Pb2TeSe (P4/mmm); HSE06 hybrid DFT (remark: doubtful: it includes the strain energy of another functional's geometry); PbTe–PbSe mixing energy (Fm-3m endmembers as reference): 32.78 meV per atom